HSE06 hybrid DFT run on Al3B2As5 (space group Cm, No. 8), neutral B vacancy defect (v_B), cell size N_atoms = 30 finished: computed widest band gap in the vicinity of the Fermi level = 0.890 eV, computed E_LUMO − E_HOMO = 0.000 eV
TM run on Mn3Fe4 intermetallic (space group C2/m, No. 12) (remark: doubtful: it includes the strain energy of another functional's geometry) finished: E_f = 0.09 eV per atom
r2SCAN meta-GGA run on CsAlTe2 (space group I4/mcm), Ge substituting for Al, 1 in 8 finished: cell spin magnetic moment = 0.997 μ_B, largest atomic spin magnetic moment = 0.117 μ_B
SevenNet-l3i5 (machine-learned potential) run on CdGe2O5 (space group P-1, No. 2), Cu substitutional on Cd (Cu_Cd), on 1 of 4 sublattice sites finished: substitution energy E_sub = 1.96 eV
r2SCAN meta-GGA run on FeRh4Co (space group Pmmm), neutral Fe-on-Rh antisite (next to 4 Fe and 8 Rh), 48-atom cell finished: mean radial shift ⟨Δr⟩ of the defect's first neighbours (negative if inward) = -0.010 Å, largest host-atom relaxation distance = 0.035 Å
r2SCAN meta-GGA run on Cr2Rh2C, (10-11) film, about 9 Å thick (on the ordered crystal's own axes), with Fe for the outermost Cr (remark: doubtful) finished: work function Φ = 4.73 eV
DFT (PBEsol) run on cesium indium bromide (CsInBr3) (space group P-1, No. 2) (remark: without LO-TO splitting) finished: ω_max(Γ) = 224 1/cm
vdW-DF3-opt1 run on A15 V3Au (space group Pm-3n, No. 223), Cd substitutional on vanadium (Cd_V), on 1 of 24 sublattice sites (remark: doubtful: it includes the strain energy of another functional's geometry) finished: substitution energy E_sub = 0.91 eV
DFT-LDA run on Sn4Ge4SSe7 (space group Pm, No. 6), neutral Ge vacancy defect (v_Ge) (site 3 of 3), cell size N_atoms = 32 finished: computed widest band gap in the vicinity of the Fermi level = 0.431 eV, computed E_LUMO − E_HOMO = 0.000 eV
r2SCAN+SOC run on Li2MgIn intermetallic (space group Fm-3m, No. 225), Na substitutional on Li (Na_Li), on 1 of 16 sublattice sites finished: density of electronic states g(E) within roughly 0.4 eV on either side of the Fermi level = 0.284 states/eV per atom
HSE06 hybrid DFT run on Ge11Si (space group R3) finished: computed widest band gap in the vicinity of the Fermi level = 0.487 eV, computed E_LUMO − E_HOMO = 0.487 eV
HSE06 hybrid DFT run on Mg4SnSeS2Te2 (space group Pm) finished: computed band gap Eg = 1.09 eV
HSE06 hybrid DFT run on MgZn3S3Se(11-20) (space group P3m1, No. 156), 9.7 Å thick film finished: surface formation energy = 0.45 J/m^2
r2SCAN+rVV10 run on V2WMo2 (space group R-3m), (10-11) surface, 10.8 Å film finished: work function Φ = 3.69 eV
r2SCAN meta-GGA run on silver aluminium telluride(100) (space group Pmn2_1, No. 31), 8.8 Å thick film finished: surface formation energy = 0.19 J/m^2
SCAN run on CsVCl6 (space group F-43m), Mo substituting for V, 1 in 4 (remark: doubtful: it includes the strain energy of another functional's geometry) finished: substitution energy E_sub = 0.94 eV